crystal, space group, theory, result
LiCo(CO3)2·4H2O, Cc, r2SCAN+U+rVV10, cobalt 3d occupation number per atom 7.2; DOS-weighted average of E − E_VBM over occupied Co 3d states -1.51 eV; hydrogen 1s occupation number per atom 0.4; DOS-weighted average of E − E_VBM over occupied H 1s states -6.69 eV; carbon 2p occupation number per atom 1.4; DOS-weighted average of E − E_VBM over occupied C 2p states -5.97 eV
Ti₃Nb₂Ga₂, R3̄m, r²SCAN, titanium 3d occupation number per atom 2.8; barycentre of the filled part of the Ti 3d band referenced to the Fermi energy -1.39 eV; niobium 4d occupation number per atom 4.4; barycentre of the filled part of the Nb 4d band referenced to the Fermi energy -1.67 eV; gallium 4s occupation number per atom 1.2; barycentre of the filled part of the Ga 4s band referenced to the Fermi energy -6.80 eV
Ba₅Sm₈Mn₄O₂₁, I4/m, r2SCAN+U, oxygen 2p occupation number per atom 5.1; DOS-weighted average of E − E_VBM over occupied O 2p states -3.19 eV
CaGd₂S₂F₄, I4/mmm, r²SCAN, fluorine 2p occupation number per atom 5.7; DOS-weighted average of E − E_VBM over occupied F 2p states -5.40 eV
cubic perovskite barium ruthenate, Pm3̄m, r²SCAN, barium 5p occupation number per atom 5.9; barycentre of the filled part of the Ba 5p band referenced to the Fermi energy -11.95 eV; ruthenium 4d occupation number per atom 5.9; barycentre of the filled part of the Ru 4d band referenced to the Fermi energy -4.02 eV; oxygen 2p occupation number per atom 5.0; barycentre of the filled part of the O 2p band referenced to the Fermi energy -4.14 eV
Sr₂AuZn₃Ge₄, P4̄m2, r²SCAN, germanium 4p occupation number per atom 3.6; barycentre of the filled part of the Ge 4p band referenced to the Fermi energy -2.84 eV
Zr₁₀Sn₃Bi₃, P6̄2m, r²SCAN, zirconium 4d occupation number per atom 3.2; barycentre of the filled part of the Zr 4d band referenced to the Fermi energy -1.90 eV; tin 5s occupation number per atom 1.3; barycentre of the filled part of the Sn 5s band referenced to the Fermi energy -8.23 eV; tin 5p occupation number per atom 3.0; barycentre of the filled part of the Sn 5p band referenced to the Fermi energy -2.93 eV
Sc4MgZnAl2, R-3m, r²SCAN, scandium 3d occupation number per atom 2.0; barycentre of the filled part of the Sc 3d band referenced to the Fermi energy -1.46 eV; zinc 3d occupation number per atom 9.9; barycentre of the filled part of the Zn 3d band referenced to the Fermi energy -7.31 eV; aluminum 3p occupation number per atom 3.0; barycentre of the filled part of the Al 3p band referenced to the Fermi energy -2.11 eV
LaY₅Al₄, P4/mmm, r²SCAN, aluminum 3p occupation number per atom 2.2; barycentre of the filled part of the Al 3p band referenced to the Fermi energy -2.20 eV
CsNi(CN)₂Cl, I4/mmm, r²SCAN, nitrogen 2p occupation number per atom 3.7; DOS-weighted average of E − E_VBM over occupied N 2p states -4.53 eV; chlorine 3p occupation number per atom 5.7; DOS-weighted average of E − E_VBM over occupied Cl 3p states -1.92 eV
Fe₂MnSb, Fm3̄m, r²SCAN, antimony 5p occupation number per atom 3.8; barycentre of the filled part of the Sb 5p band referenced to the Fermi energy -5.08 eV
Sr₃MgH₈, P6₃mc, r²SCAN, hydrogen 1s occupation number per atom 1.6; DOS-weighted average of E − E_VBM over occupied H 1s states -1.65 eV
Cs₂KLaF₆, P2₁/c, r²SCAN, cesium 5p occupation number per atom 5.9; DOS-weighted average of E − E_VBM over occupied Cs 5p states -4.67 eV; potassium 3p occupation number per atom 6.0; DOS-weighted average of E − E_VBM over occupied K 3p states -9.02 eV; lanthanum 5d occupation number per atom 1.0; DOS-weighted average of E − E_VBM over occupied La 5d states -1.16 eV
TiNi3Al2, P4/mmm, r²SCAN, titanium 3d occupation number per atom 2.9; barycentre of the filled part of the Ti 3d band referenced to the Fermi energy -2.02 eV; nickel 3d occupation number per atom 8.9; barycentre of the filled part of the Ni 3d band referenced to the Fermi energy -2.45 eV; aluminum 3p occupation number per atom 2.5; barycentre of the filled part of the Al 3p band referenced to the Fermi energy -4.48 eV
YMg₅Ir, Cmcm, r²SCAN, yttrium 4d occupation number per atom 2.5; barycentre of the filled part of the Y 4d band referenced to the Fermi energy -2.14 eV; iridium 5d occupation number per atom 8.6; barycentre of the filled part of the Ir 5d band referenced to the Fermi energy -2.45 eV
CaCu₃Ga₂Sb₂O₁₂, Pn3̄, r2SCAN+U, antimony 5s occupation number per atom 0.7; DOS-weighted average of E − E_VBM over occupied Sb 5s states -8.41 eV; antimony 5p occupation number per atom 1.1; DOS-weighted average of E − E_VBM over occupied Sb 5p states -5.04 eV; oxygen 2p occupation number per atom 5.1; DOS-weighted average of E − E_VBM over occupied O 2p states -2.75 eV